Calculated properties

1. Al2SiO5 in non-crystalline form, reaction Al-O + H2 → Al-H + H-O of one molecule with one Al-O bond, before reaction, with the molecule by one 1.92 Å bond chosen for a low TS, which joins the attacked Al (5 O neighbours) and the leaving O (3 Al neighbours, at 124° and 127° to the bond): r2SCAN+rVV10 (remark: a learned potential made the glass) attacked-Al Bader charge 2.52 e, partial charge (Bader) on the leaving O -1.66 e, atoms-in-molecules (AIM) net charge of the molecule's attacking hydrogen 0.05 e, net atomic charge of the transferred H from Bader analysis -0.06 e